We ran r2SCAN+rVV10 on a single Bi adatom at a triangular-microfacet step edge (B step) on the (111) face of Al and found that its distance to the nearest Al atom (at the step's foot) is 2.86 Å and its magnitude of its Hirshfeld spin moment (at the step's foot) is 0.00 μB.